crystal, case, theory, remark, Hf Bader charge (ground state) [e], "net Bader charge of the core-ionized hafnium atom, core-hole charge included [e]"
non-crystalline HfO₂ carrying 6.7 OH per nm² of surface, "surface Hf atom (bonded to 6 O and H; 3.0 Å below the adsorbate-free surface's top heavy atom) beside intact adsorbed SiH3Cl, at a coverage of 0.84/nm²", r²SCAN on r²SCAN+rVV10 geometries, "one small patch, and a learned potential made the glass; at best metastable, as a reacted form is lower", 2.60, 2.74